At the r²SCAN level, Mn substituting for W in BaW2O6 (space group C2/m) (1 in 8) shows a net spin moment of the cell of 5 μB and a largest spin moment on one atom of 4.203 μB.

According to SCAN, a neutral vacant Zr site in a sheet of ZrHf$_{2}$S$_{4}$Se$_{2}$ (36-atom cell, from the pure elements) (remark: doubtful: it includes the strain energy of another functional's geometry) has a defect formation energy of 8.2 eV.

According to LDA, an Ag dopant on a Cd site in CdCu$_{2}$GeS$_{3}$Se (space group Cm) (1 in 4) has a theoretical widest gap near the Fermi level of 0.224 eV and a theoretical gap between filled and empty levels of 0.000 eV.

According to HSE, a neutral Tl-on-Sb antisite (site 2 of 2) in AuTlSb (space group Pna21) (24-atom cell) has a density of states within about 0.4 eV of the Fermi level of 0.292 states/eV per atom.